DFT results

[r2SCAN+rVV10] m-Hf0.5Zr0.5O2 (011) slab in vacuum (P21/c, 8 cation layers), interleaved Hf and Zr planes, top and bottom surfaces each with 3 HF adsorbed per 38 Å² cell (remark: not checked against measurements; sensitive to the arrangement of H): mean cation Bader charge QB in cation layer 7 from the higher-vacuum-level side = 2.67 e, mean cation Bader charge QB in cation layer 8 from the higher-vacuum-level side = 2.72 e
[LAK on r2SCAN geometries] a-In–Ga–Zn–O with cation ratio In:Ga:Zn = 1:1:4, O atom (bonded to 1 Ga and 2 Zn; 2.90 Å from the defect) at an O vacancy with one H 3.6 Å away (charge -1; as H on metal; the missing O was bonded to 2 In and 2 Zn; the metals nearest to the vacant site are In at 1.8 Å, In at 2.1 Å, Zn at 2.3 Å, Zn at 2.4 Å and In at 3.5 Å) (remark: such values missed their lab check; a learned potential made the glass; it may ionize in a larger cell; metals trap two of the electrons, and in HSE06 such forms are almost never as stable as charge +1): nuclear quadrupole coupling constant C_Q of ¹⁷O = 4.52 MHz
[B3LYP-D4/C-PCM with no outer waters] [Ce(H3SiO4)2(H2O)6]²⁺ in aqueous solution, dodecahedral, singlet, ligand bound by 2 O, protonated at O ×6; ligand, in any protonation state: silicate: oxygen–hydrogen bond length for the most positive hydrogen = 0.971 Å, zero-point vibrational energy (ZPVE) = 630.8 kJ mol⁻¹, Ce coordination number = 8
[PBEsol on HSE06 geometries] corundum (alumina), (Ca_Al + N_O) complex, charge -1, spin 1/2, about C1 symmetry, nucleus: O with 4 Al at 1.85 to 1.99 Å, 2.59 Å from the atom with the most spin: isotropic part of the ¹⁷O hyperfine tensor = -10.9 MHz, A_dip(¹⁷O) (A∥ = A_iso + 2A_dip) = -9.07 MHz, nuclear quadrupole coupling constant of ¹⁷O = 1.97 MHz, Voronoi spin population of the atom = 0.054 electrons